C12H14ClN5O2S (space group No. 2) by r2SCAN + SOC -> spin splitting of the valence band 0.00 meV, k-linear spin-splitting coefficient of the valence band 0.00 eV Å, spin splitting of the conduction band 0.00 meV, spin-splitting coefficient α_CB 0.00 eV Å
Sr5SbP2 (space group No. 140) by r2SCAN+rVV10 -> V_zz at the Sb nucleus -2.56 ×10²¹ V/m², η of the EFG at Sb 0.00, Sb quadrupolar coupling magnitude 33.7 MHz, highest zero-field quadrupole resonance frequency of the Sb nuclei 10.1 MHz, V_zz at the P nucleus -1.81 ×10²¹ V/m², η of the EFG at P 0.33
Ag6CaBa2 (space group No. 191) by DFT (r2SCAN) -> real part ε_1 of the complex permittivity for 633 nm light -8.9, dielectric loss factor ε″ at 633 nm wavelength 13
CsAgCdCl4 (space group P21/m) by r2SCAN+rVV10 -> effective mass of electrons 0.47 m_0